Calculated properties

* rhombohedral InGaSe₂ (R3m), isolated sheet, number of layers: 2: r2SCAN+D3(BJ) mean NN distance 2.555 Å, vertical height h between the lowest and highest atoms 13.33 Å, mean interlayer d-spacing 8.270 Å
* monoclinic TiNbGe₂Si₂ (C2), (100)-oriented surface, film 8.5 angstroms in thickness: PBEsol mean NN distance 2.551 Å, film thickness (nucleus to nucleus) 6.729 Å, closest atom–atom distance 2.473 Å
* monoclinic W₂MoSi₆ (C2/m), (100)-oriented surface, film 5.9 angstroms in thickness: PBE mean NN distance 2.437 Å, film thickness (nucleus to nucleus) 5.452 Å, closest atom–atom distance 2.339 Å
* trigonal Al₂AsP (P3m1), (112̄0)-oriented surface, film 3.9 angstroms in thickness: LDA mean NN distance 2.325 Å, film thickness (nucleus to nucleus) 2.515 Å, closest atom–atom distance 2.285 Å
* monoclinic NbW₂S₆ (Cm), isolated sheet, 1 layer thick: r2SCAN+D3(BJ) mean NN distance 2.412 Å, vertical height h between the lowest and highest atoms 3.123 Å, a-axis length 3.238 Å, lattice parameter b 16.85 Å
* clinoenstatite-type MgGeO₃, (001)-oriented surface, film 10.2 angstroms in thickness: PBEsol mean NN distance 1.793 Å, film thickness (nucleus to nucleus) 9.031 Å, closest atom–atom distance 1.698 Å
* rhombohedral CoNi (R3̄m), (112̄0)-oriented surface, film 4.9 angstroms in thickness: PBEsol mean NN distance 2.367 Å, film thickness (nucleus to nucleus) 3.504 Å, closest atom–atom distance 2.362 Å
* tetragonal Fe₂B (I4/mcm), (101)-oriented surface, film 7.9 angstroms in thickness: LDA mean NN distance 2.045 Å, film thickness (nucleus to nucleus) 6.702 Å, closest atom–atom distance 1.981 Å
* trigonal LiNiSSe (P3m1), (112̄0)-oriented surface, film 6.9 angstroms in thickness: PBEsol mean NN distance 2.272 Å, film thickness (nucleus to nucleus) 5.438 Å, closest atom–atom distance 2.140 Å
* tetragonal gamma-LiAlO₂, (001)-oriented surface, film 6.3 angstroms in thickness: PBEsol mean NN distance 1.740 Å, film thickness (nucleus to nucleus) 4.913 Å, closest atom–atom distance 1.672 Å
* cubic Li₂MgTl (Fm3̄m), (110)-oriented surface, film 7.1 angstroms in thickness: PBEsol mean NN distance 2.825 Å, film thickness (nucleus to nucleus) 5.134 Å, closest atom–atom distance 2.799 Å
* cubic K₂TlIn (F4̄3m), (110)-oriented surface, film 11.6 angstroms in thickness: PBE mean NN distance 3.215 Å, film thickness (nucleus to nucleus) 14.01 Å, closest atom–atom distance 2.928 Å
* FeSi-type CoGe, (001)-oriented surface, film 4.6 angstroms in thickness: PBE mean NN distance 2.350 Å, film thickness (nucleus to nucleus) 3.052 Å, closest atom–atom distance 2.321 Å
* monoclinic In₂Ga₃As₅ (C2), (100)-oriented surface, film 9.2 angstroms in thickness: PBEsol mean NN distance 2.544 Å, film thickness (nucleus to nucleus) 7.771 Å, closest atom–atom distance 2.443 Å
* rhombohedral NbSSe (R3m), isolated sheet, number of layers: 2: PBE+D3(BJ) mean NN distance 2.509 Å, vertical height h between the lowest and highest atoms 9.364 Å, mean interlayer d-spacing 6.117 Å
* wurtzite GaP, (101̄0)-oriented surface, film 16.6 angstroms in thickness: r2SCAN mean NN distance 2.330 Å, film thickness (nucleus to nucleus) 14.81 Å, closest atom–atom distance 2.244 Å
* In2AlP2As (Cm), (010) surface, 8.2 Å film: r2SCAN mean NN distance 2.425 Å, film thickness (nucleus to nucleus) 6.855 Å, closest atom–atom distance 2.316 Å
* tetragonal CoNiCu (I4mm), (110)-oriented surface, film 5.3 angstroms in thickness: PBE mean NN distance 2.446 Å, film thickness (nucleus to nucleus) 3.590 Å, closest atom–atom distance 2.391 Å
* NbAlMo (P3m1), (11-20) surface, 6.8 Å film: PBEsol mean NN distance 2.646 Å, film thickness (nucleus to nucleus) 4.470 Å, closest atom–atom distance 2.585 Å
* HgZnSe2 (P3m1), (11-20) surface, 4.1 Å film: PBEsol mean NN distance 2.421 Å, film thickness (nucleus to nucleus) 2.719 Å, closest atom–atom distance 2.370 Å
* rhombohedral GeBi₂Se₂Te₂ (R3m), isolated sheet, number of layers: 2: rev-vdW-DF2 mean NN distance 2.944 Å, vertical height h between the lowest and highest atoms 24.37 Å, mean interlayer d-spacing 13.64 Å
* trigonal In₃PSb₂ (P3m1), (112̄0)-oriented surface, film 8.9 angstroms in thickness: PBEsol mean NN distance 2.672 Å, film thickness (nucleus to nucleus) 7.649 Å, closest atom–atom distance 2.517 Å
* SnGeSiN₄, thin film exposing the (100) face, about 14 Å thick, orientation given in the ordered crystal's axes, with hafnium in place of the outermost tin: PBEsol mean NN distance 1.807 Å, vertical height h between the lowest and highest atoms 12.70 Å, first-neighbor distance from a substitutional site to the film's host atoms 1.956 Å
* L12 ScIr₃ (Pm3̄m), (111)-oriented surface, film 11.2 angstroms in thickness: PBEsol mean NN distance 2.707 Å, film thickness (nucleus to nucleus) 9.171 Å, closest atom–atom distance 2.691 Å
* rhombohedral HfZr₂Se₆ (R3̄), isolated sheet, 1 layer thick: PBE+D3(BJ) mean NN distance 2.676 Å, vertical height h between the lowest and highest atoms 3.183 Å, a-axis length 6.488 Å
* trigonal IrPd₃ (P3̄m1), (101̄0)-oriented surface, film 9.4 angstroms in thickness: LDA mean NN distance 2.643 Å, film thickness (nucleus to nucleus) 8.360 Å, closest atom–atom distance 2.598 Å
* chalcopyrite CdSiAs₂, (110)-oriented surface, film 8.5 angstroms in thickness: PBE mean NN distance 2.430 Å, film thickness (nucleus to nucleus) 7.420 Å, closest atom–atom distance 2.282 Å
* rock-salt RbF (Fm-3m), (001) surface, 5.7 Å film: PBE mean NN distance 2.773 Å, film thickness (nucleus to nucleus) 2.862 Å, closest atom–atom distance 2.773 Å
* MnP-type IrSi, (001)-oriented surface, film 9.4 angstroms in thickness: PBEsol mean NN distance 2.384 Å, film thickness (nucleus to nucleus) 8.342 Å, closest atom–atom distance 2.371 Å
* AlBN2, (11-20) film, about 8 Å thick ({110} on the underlying cubic axes), with Sb for the outermost Al: PBEsol mean NN distance 1.615 Å, vertical height h between the lowest and highest atoms 8.161 Å, first-neighbor distance from a substitutional site to the film's host atoms 2.043 Å
* monoclinic HfZrO₄ (P2₁/m), (010)-oriented surface, film 5.4 angstroms in thickness: PBE mean NN distance 2.017 Å, film thickness (nucleus to nucleus) 5.093 Å, closest atom–atom distance 1.935 Å
* L12 MnPt3 (Pm-3m), (111) surface, 15.6 Å film: PBEsol mean NN distance 2.716 Å, film thickness (nucleus to nucleus) 13.46 Å, closest atom–atom distance 2.684 Å